The 119Sn Mössbauer spectrum of GaSn (space group Cmcm) was studied in DFT (r2SCAN), where its Sn isomer shift relative to CaSnO3 or SnO2 equals 2.51 mm/s, its electric quadrupole splitting at the tin nucleus equals -0.76 mm/s, its V_zz(Sn) equals 8.94 ×10²¹ V/m² and its η of the EFG at Sn equals 0.44.
cubic Ca2Sb2O7 (space group Fd-3m) was studied in r2SCAN shifted to the HSE06 gap, where its static refractive index n(0) equals 1.90, its optical permittivity ε_opt equals 3.63, its refractive index at 589 nm equals 1.91, its photon energy at which the direct absorption coefficient reaches 1 μm⁻¹ equals 1.50 eV, its calculated onset energy in excess of the band gap E_g equals 0.06 eV and its photon energy at which the direct absorption coefficient reaches 10 μm⁻¹ equals 5.26 eV.
Within r2SCAN+rVV10, cubic SiF4 (space group I-43m) is found to have an energy above hull (E_hull) of 0.0 meV/atom, a crystal binding energy relative to isolated atoms of 5.07 eV atom⁻¹ and a crystallographic density D_x of 2.40 g/cm3. Measurements on it find a density of 2.18 g/cm³.
Within DFT (r2SCAN), Ba2LuOsO6 (space group Fm-3m) is found to have a site-averaged Os spin moment (incl. induced contributions) of 2.85 μ_B.
Within DFT (r2SCAN), tetragonal TiPd9Te2 (space group P4/mmm) is found to have a small-sphere absorption in water over the 400–700 nm range of 13 μm²/μm³ and a small-sphere absorption in water over the 700–1350 nm range of 4.5 μm²/μm³.
Within DFT (r2SCAN), rhombohedral Sc4Ni2Rh (space group R-3m) is found to have a Re(ε) at 633 nm of -1.3 and an ε_2 at 633 nm of 12.
tetragonal RbKNa2S2 (space group P4mm) was studied in r2SCAN+rVV10 shifted to the HSE06 gap, where its static refractive index n(0) equals 1.85, its optical permittivity ε_opt equals 3.41, its refractive index at 589 nm equals 1.91, its long-wavelength Δn equals 0.026, its birefringence Δn at 589 nm equals 0.030 and its Abbe number V_d equals 17.
Co2Ge (space group Pnma) was studied in DFT (r2SCAN), where its spontaneous magnetization equals 0.58 T and its spin polarization at E_F equals -45 %.
Within r2SCAN+U, trigonal K3CeSb2O6 (space group P-3m1) is found to have a Ce-site μ_spin magnitude (incl. SOC) of 0.93 μ_B and a total spin moment M_spin with spin–orbit coupling (SOC) of 0.99 μB per formula unit.
SrAgBr6 (space group P-1) was studied in r2SCAN+rVV10 shifted to the HSE06 gap, where its n at 589 nm along the indicatrix axis 35° from the crystallographic c axis equals 1.94, its index of refraction at 35° to the a-axis for a wavelength of 589 nm equals 1.91 and its index of refraction at 589 nm for light polarized almost perpendicular to the ac-plane equals 2.72.
Within DFT (r2SCAN), Sc2IrZn (space group P4/mmm) is found to have an E_f of -0.8 eV atom⁻¹.
Within DFT (r2SCAN), tetragonal CaCoRhGe2 (space group I-4m2) is found to have a V_zz(Ca) of -1.76 ×10²¹ V/m², a η of the EFG at Ca of 0.00, a size of the Ca NMR quadrupolar coupling C_Q of 1.74 MHz, a highest ν_NQR(Ca) of 0.372 MHz, a V_zz(Co) of -2.35 ×10²¹ V/m² and a η of the EFG at Co of 0.08.